Simulation summary

Calculations on the reaction of [Ti(OH)4(H2O)2] with NH2OH in water to give [Ti(NH2O)(OH)3(H2O)] and 2 H2O (ligand, in any protonation state: hydroxylamine) with ωB97M-V/SMD//B3LYP-D4 with 12 explicit outer waters plus a DLPNO-CCSD(T) correction found without them (remark: not checked against measurements, and ωB97M-V/SMD's mean absolute error on binding constants is 1.8 log units) yield a log Keq at 25 °C of 6.5.
With r2SCAN-D4/SMD//B3LYP-D4 with no outer waters, we obtain for the aqueous equilibrium [Ge(C3H3O4)(OH)3] + C3H4O4 ⇌ [Ge(C3H2O4)2(H2O)2] + H2O (ligand, in any protonation state: malonate) (remark: not checked against measurements, and ωB97M-V/SMD's mean absolute error on binding constants is 8.1 log units) a log Keq at 25 °C of -1.2.
Calculations on the aqueous equilibrium [Ti(OH)4(H2O)2] + C2H4O3 ⇌ [Ti(C2H3O3)(OH)3(H2O)] + 2 H2O (ligand, in any protonation state: glycolate) with r2SCAN-D4/SMD//B3LYP-D4 with no outer waters (remark: not checked against measurements, and ωB97M-V/SMD's mean absolute error on binding constants is 8.1 log units) yield a log Keq at 25 °C of 7.5.
With PBE0-D3(BJ)/SMD//B3LYP-D4 with 12 explicit outer waters, we obtain for the aqueous-phase ligand substitution step [TiO(H2O)5]²⁺ + C2H2O4 ⇄ [TiO(C2H2O4)(H2O)4]²⁺ + H2O (ligand, in any protonation state: oxalate) (remark: not checked against measurements, and ωB97M-V/SMD's mean absolute error on binding constants is 1.8 log units; a structure keeps a stray imaginary mode) a log Keq at 25 °C of 1.9.